First-principles data

| Formula | Space group | Functional | Result |
|---|---|---|---|
| Zr2InPbC | P-3m1 | r²SCAN+rVV10 | density ρ 8.39 g/cm³; cohesive energy (E$_{coh}$) 5.69 eV atom⁻¹; DOS at E$_{F}$ 0.362 per eV per atom |
| monoclinic Cs$_{12}$Br$_{13}$ | C2/m | r²SCAN+rVV10 | volume 41.1 Å³/atom |